free-standing (111) slab of nonpolar orthorhombic (Pbcn) HfO2 with 5 cation layers, indexed on a 4.9 × 5.7 × 5.2 Å cell, at -3% biaxial strain, bare | r²SCAN+rVV10 (remark: not checked against measurements; it may have no barrier to the lower form; only metastable) | ⟨M–O⟩ bond length of 2-coordinated O at the lower-vacuum-level termination 1.99 Å | mean Bader charge on O atoms coordinated by 2 cations on the lower-vacuum-level face -1.27 e | ⟨M–O⟩ bond length of 3-coordinated O at the lower-vacuum-level termination 2.13 Å | mean Bader charge on O atoms coordinated by 3 cations on the lower-vacuum-level face -1.33 e | ⟨M–O⟩ bond length of 4-coordinated O at the lower-vacuum-level termination 2.19 Å | mean Bader charge on O atoms coordinated by 4 cations on the lower-vacuum-level face -1.35 e